DFT results

| formula | space group | case | method | result |
|---|---|---|---|---|
| BaPbZr2O6 | P4/mmm | at 6 GPa | DFT-PBEsol | a 4.122 Å; lattice parameter c 8.238 Å; volumetric mass density 7.392 g/cc; average nearest-neighbour interatomic distance 2.226 Å; shortest O–neighbor distance in the first coordination shell 2.039 Å; first-shell O bond distance (max.) 2.080 Å |
| Ba4Sc2Fe2O9 | Fmmm | - | PBE+U | a 8.325 Å; b lattice parameter 8.542 Å; lattice parameter c 16.04 Å |
| YInSnMoS8 | I-4m2 | at 1.5 GPa | vdW-DF2 | mean atomic volume 27.5 Å³/atom |
| BaHgAs | P63/mmc | - | PET-OMAD-S (machine-learned potential) | frequency of the lowest Γ-point optical mode (negative values denote imaginary frequencies) 41.30 cm^-1 |